Computed values

gallium-doped germanium with a dopant concentration of 10^19.91 cm⁻³, grown at 760 °C under a hydrogen partial pressure of 10^−1 bar and subsequently annealed at 300 °C was studied in VASP (PBEsol with hybrid band edges) (remark: in holes, at the solubility limit), where its log10 of the maximum achievable doping in cm⁻³ equals 20.55.

4H-SiC grown at T = 2200 °C with anion share 1 and doped with Al to 10^20.35 cm^-3 was studied in HSE06 defect energies in mass action (remark: in holes, at the solubility limit), where its log10 of the maximum achievable doping in cm⁻³ equals 19.38.